DFT results

Formula  Symmetry  System  Method  Mean density of states in a window of roughly ±0.4 eV centred on E_F [states/eV per atom]
monoclinic AlAsGa₃N₃  #8  Al-site Cd (Cd_{Al}) (site 1 of 2), 1 of 4 replaced  r²SCAN  0.048